Q: What does r²SCAN+U give for Mn2AlO2F3 (space group Pnma)?
A: The ΔH_f is -2.92 eV atom⁻¹.

Task: estimate the r²SCANh result for KGeH3 (space group Pnma).
Answer: calculated smallest direct band-gap energy E_g,dir 3.45 eV, ρ_calc 2.30 g/cm^3 and formation energy ΔE_cp relative to the most competing phases -32 meV/atom

Q: What does r²SCAN+U+rVV10 give for Ga2TiO4Se (space group P1)?
A: The ρ_calc is 5.02 g/cm^3 and the formation energy ΔE_cp relative to the most competing phases is 54 meV/atom.

Task: estimate the r²SCAN result for the (0001) surface of CsKLiSb (space group P-3m1).
Answer: ionization potential (IP) 1.33 eV

Q: What does r²SCAN give for FeCoLi3S4 (space group P1, #1)?
A: The ΔH_f is -0.98 eV atom⁻¹.

Task: estimate the r²SCAN result for VTiN2 (space group P4/nmm, #129).
Answer: maximum on-site magnetic moment 1.34 Bohr magnetons, magnetic polarization J 0.00 T, absolute value of the spin polarization at E_F 0.00 % and energetic preference for ferromagnetism over the lowest-lying alternative ordering -152.9 meV per magnetic atom

Q: What does a fit to the RPA's screening (on r²SCAN's bands) give for P4O10 (space group I-43m)?
A: The range-separation parameter μ is 1.32 Å⁻¹.

Task: estimate the r²SCAN result for ZnLu2O4 (space group Pnma, #62).
Answer: ρ_calc 8.26 g/cm^3, formation energy ΔE_cp relative to the most competing phases 86 meV/atom and cohesive energy per atom 6.21 eV atom⁻¹